Computed values

tetragonal WMgSr₂O₆, Mn_Mg defect; r²SCAN with HSE06 band edges (remark: further charges may be stable); transition level above valence band (+2/+1) 2.70 eV; transition level below conduction band (+2/+1) 1.75 eV; transition level above valence band (+1/0) 2.98 eV; transition level below conduction band (+1/0) 1.47 eV
breyite (CaSiO3) (space group P-1), F on O's site, site 2i at 0.45 0.69 0.86; HSE; transition level above valence band (+1/-1) 4.45 eV; transition level below conduction band (+1/-1) 2.16 eV
PtF4 (space group Fdd2), interstitial F; r²SCAN with HSE06 band edges; transition level above valence band (+1/0) 0.65 eV; transition level below conduction band (+1/0) 2.78 eV; transition level above valence band (0/-1) 2.02 eV; transition level below conduction band (0/-1) 1.41 eV
ZrSiO4 (space group I41/amd), P on Si's site next to a vacancy of O; HSE; transition level above valence band (+3/+1) 2.45 eV; transition level below conduction band (+3/+1) 4.00 eV; transition level above valence band (+1/0) 5.40 eV; transition level below conduction band (+1/0) 1.05 eV; transition level above valence band (0/-1) 5.63 eV; transition level below conduction band (0/-1) 0.82 eV
MgBaF₄ (space group Cmc2₁), Hᵢ defect; DD-RSH-CAM; transition level above valence band (+1/-1) 9.28 eV; transition level below conduction band (+1/-1) 3.95 eV
Nb₂Li₈O₉ (space group P1̄), V_Li defect, site 2i at 0.45 0.12 0.26; r²SCAN with HSE06 band edges; transition level above valence band (0/-1) 1.46 eV; transition level below conduction band (0/-1) 3.48 eV
HfBaN₂ (space group P4/nmm), S_N defect, site 2c at 0.25 0.25 0.68; HSE; transition level above valence band (+1/0) 2.29 eV; transition level below conduction band (+1/0) 0.00 eV
Au₃K₃Sb₂ (space group R3̄m), V_K defect, site 6c at 0 0 0.42; r²SCAN+rVV10 with HSE06 band edges; transition level above valence band (0/-1) 0.02 eV; transition level below conduction band (0/-1) 1.37 eV
wurtzite ZnO, Liᵢ–N_O pair; HSE; transition level above valence band (+1/0) 0.80 eV; transition level below conduction band (+1/0) 1.73 eV
AgGeSiP3 (space group Cm), Al on Ge's site; r²SCAN with HSE06 band edges (remark: Its formation energy is below zero at every Fermi level, so either the crystal takes up this defect in bulk, or a competing phase that would limit it isn't listed); transition level above valence band (0/-1) 0.04 eV; transition level below conduction band (0/-1) 0.27 eV
Cu2HgSnTe2Se2 (space group C2), La on Hg's site; r²SCAN+rVV10 with HSE06 band edges; transition level above valence band (+1/0) 0.37 eV; transition level below conduction band (+1/0) 0.00 eV
HfSiO₄ (space group I4₁/amd), Y_Hf–N_O pair; PBE0 (remark: N_O–Y_Hf(+4) may not be converged; the host may rearrange around N_O–Y_Hf(+1); the host may rearrange around N_O–Y_Hf(+4)); transition level above valence band (+4/+1) 1.62 eV